O-precovered Ru(0001) (θ = 0.25 ML, hcp hollows, 2×2 structure), reaction MoO2Cl2 → MoOCl2* + O*, cell footprint 1.01 nm², gas pressure set to 10 Pa
functional: transition-state theory on r2SCAN+rVV10
remark: this method missed its lab check on sticking probabilities; a higher saddle may lie on the way; with estimated vibrations
lg(A/s⁻¹) for the forward reaction of the adsorbed reactant, T = 250 °C: 13.5
log10 of the surface reaction rate constant relative to the adsorbed state, k in s⁻¹, T = 250 °C: 6.7

bare W(110), reaction [C4H10O3P]H* + Ru(EtCp)2 → [C4H10O3P]Ru(EtCp)* + EtCpH (Ru(EtCp)2 = bis(ethylcyclopentadienyl)ruthenium) at a full inhibitor layer of butylphosphonic acid (bound by BuPO3H2 → PC4H10O3* + ½ H2; 5.4 per nm²), less one molecule per cell,, 1.48 nm² cell, gas at 10 Pa
functional: transition-state theory on r2SCAN+rVV10
remark: not checked against measurements; from a constrained structure, not a true saddle; the reference layer relaxed to a lower form; with estimated vibrations
lg(A/s⁻¹) for the forward reaction of the adsorbed reactant, T = 250 °C: 12.6
log10 of the surface reaction rate constant relative to the adsorbed state, k in s⁻¹, T = 250 °C: -40.6

dried amorphous SiO2, with strained, exposed Si and 1.4 free OH per nm², reaction PH2(tBu) → PH2* + tBu* (opening one of the surface's Si-O bonds; PH2(tBu) = (tert-butyl)phosphine), 1.45 nm² cell, gas at 10 Pa
functional: transition-state theory on r2SCAN+rVV10
remark: this method missed its lab check on sticking probabilities; one patch of a glass that a learned potential made; the slab has a lower form; with estimated vibrations
lg(A/s⁻¹) for the forward reaction of the adsorbed reactant, T = 250 °C: 13.1
log10 of the surface reaction rate constant relative to the adsorbed state, k in s⁻¹, T = 250 °C: -5.1

amorphous Si3N4 with 4.3 NH2 and 4.3 NH per nm², reaction MoOF4 → MoOF3* + F* at a full inhibitor layer of acetic acid (bound by AcOH + NH2* → C2H3O2* + NH3; 4.3 per nm²), 1.16 nm² cell, gas at 10 Pa
functional: transition-state theory on r2SCAN+rVV10
remark: not checked against measurements; from a constrained structure, not a true saddle; its edge-sharing tetrahedra may be unusually reactive; one patch of a glass that a learned potential made; the slab has a lower form; the true top may be higher; with estimated vibrations
lg(A/s⁻¹) for the forward reaction of the adsorbed reactant, T = 400 °C: 11.6
log10 of the surface reaction rate constant relative to the adsorbed state, k in s⁻¹, T = 400 °C: 3.1

clean Mo(110), reaction MoO2Cl2 → MoOCl2* + O* at a full inhibitor layer of 3-hexyne (bound by hexyne → C6H9* + ½ H2; 3.3 per nm²), cell footprint 1.54 nm², gas pressure set to 10 Pa
functional: transition-state theory on r2SCAN+rVV10
remark: not checked against measurements; from a constrained structure, not a true saddle; the adsorbed precursor is ionized, so this holds only at about one per cell; the top may be a constrained point on the way into the layer; with estimated vibrations
lg(A/s⁻¹) for the forward reaction of the adsorbed reactant, T = 400 °C: 11.8
log10 of the surface reaction rate constant relative to the adsorbed state, k in s⁻¹, T = 400 °C: 6.2

amorphous Al2O3 surface bearing 7.2 OH groups per nm², reaction O-H* + PH2(tBu) → O-PH2* + isobutane (PH2(tBu) = (tert-butyl)phosphine), cell footprint 1.11 nm², gas pressure set to 10 Pa
functional: transition-state theory on r2SCAN+rVV10
remark: this method missed its lab check on sticking probabilities; one patch of a glass that a learned potential made; other bonds change too; the slab has a lower form; with estimated vibrations
lg(A/s⁻¹) for the forward reaction of the adsorbed reactant, T = 250 °C: 13.1
log10 of the surface reaction rate constant relative to the adsorbed state, k in s⁻¹, T = 250 °C: -14.5

clean Cu(111), reaction CoCp2 → C10H9Co* + H* (by C-H scission; CoCp2 = bis(cyclopentadienyl)cobalt) at a full inhibitor layer of butanethiol (bound by BuSH → C4H9S* + ½ H2; 6.1 per nm²), cell footprint 1.48 nm², gas pressure set to 10 Pa
functional: transition-state theory on r2SCAN+rVV10
remark: not checked against measurements; a structure isn't fully relaxed; a surface atom is drawn up, over an unknown barrier; from a constrained structure, not a true saddle; includes a rearrangement of the surface; the inhibitors move aside, over an unknown barrier; with estimated vibrations
lg(A/s⁻¹) for the forward reaction of the adsorbed reactant, T = 250 °C: 11.2
log10 of the surface reaction rate constant relative to the adsorbed state, k in s⁻¹, T = 250 °C: -30.4

amorphous HfO2 surface bearing 6.7 OH groups per nm², reaction O-[C6H11]* + HfCl4 → O-HfCl3* + [C6H11]Cl at a full inhibitor layer of 3-hexyne (bound by hexyne + H* → C6H11*; 2.5 per nm²), less one molecule per cell,, cell footprint 1.19 nm², gas pressure set to 10 Pa
functional: transition-state theory on r2SCAN+rVV10
remark: not checked against measurements; one patch of a glass that a learned potential made; with estimated vibrations
lg(A/s⁻¹) for the forward reaction of the adsorbed reactant, T = 250 °C: 13.1
log10 of the surface reaction rate constant relative to the adsorbed state, k in s⁻¹, T = 250 °C: -5.1